DFT-PBEsol predicts that Cu$_5$MgBaP$_2$ (space group No. 123) (at the lattice parameters of BaMgNi$_5$P$_2$) (remark: doubtful) has a density of electronic states g(E) within roughly 0.2 eV on either side of the Fermi level of 0.256 states/eV per atom.

DFT-PBEsol gives Pb$_3$CoMn$_2$ (space group No. 65) (at the lattice parameters of Mn$_2$CoSn$_3$) a net magnetic moment μ of 0.8 Bohr magnetons per atom.

OFR2 gives InGeP (space group R3m) a formation energy from the elements of 0.1 eV/atom.

hybrid DFT (HSE06) predicts that Sc$_2$MgSiO$_6$ (space group No. 148) has a stiffness matrix element C33 of 275.4 GPa, a stiffness matrix element C44 of 85.54 GPa, a Poisson's ratio ν$_H$ in the Hill approximation of 0.238, a longitudinal acoustic velocity (polycrystalline average) of 8.532 km s⁻¹, a polycrystalline shear wave velocity of 5.000 km s⁻¹ and a Debye temperature derived from elastic moduli of 769.6 K.

DSH gives ordered MgSn$_{0.5}$Si$_{0.5}$N$_2$ (space group No. 82) (under biaxial strain of -3% in the (001) plane) a calculated E$_{gap}$ of 4.2 eV.

hybrid DFT (HSE06) gives PbPtMgLi (space group No. 216) a bulk modulus of 80 GPa.

MACE-MPA-0 (machine-learned potential) gives SnPbSrO$_4$ (space group No. 63) (remark: without LO-TO splitting) a highest Γ-point phonon frequency of 724 cm^-1.

MACE-MPA-0 (machine-learned potential) gives AgCrTa$_2$ (space group No. 123) (remark: doubtful: it relaxed to a cell whose proportions differ from the given one's by over 8%) a G$_H$ of 48.87 GPa, an E$_{Hill}$ of 129.4 GPa, a stiffness matrix element C11 of 222.6 GPa, a stiffness matrix element C12 of 55.50 GPa, a stiffness matrix element C13 of 100.4 GPa and a stiffness matrix element C33 of 151.1 GPa.

DFT (r2SCAN) predicts that MgPb$_5$Se$_3$Te$_3$ (space group No. 156) has a harmonic average of the effective mass of holes over crystal directions of 0.159 m_e.

DFT-PBEsol predicts that Au$_6$Pd$_2$Ru (space group No. 71) (remark: doubtful) has a net magnetic moment μ of 0.2 Bohr magnetons per atom.

PET-OMat-S (machine-learned potential) predicts that Cd4SnSe2Te3 (space group R-3m) has a G$_H$ of 20.24 GPa, an E$_{Hill}$ of 53.00 GPa, a stiffness matrix element C11 of 72.89 GPa, a stiffness matrix element C12 of 33.43 GPa, a stiffness matrix element C13 of 34.05 GPa and a stiffness matrix element C33 of 67.72 GPa.

MACE-MPA-0 (machine-learned potential) predicts that IrRbPO$_6$ (space group No. 149) has a G$_H$ of 21.39 GPa, an E$_{Hill}$ of 57.78 GPa, a stiffness matrix element C11 of 147.2 GPa, a stiffness matrix element C12 of 88.64 GPa, a stiffness matrix element C13 of 18.49 GPa and a stiffness matrix element C33 of 86.36 GPa.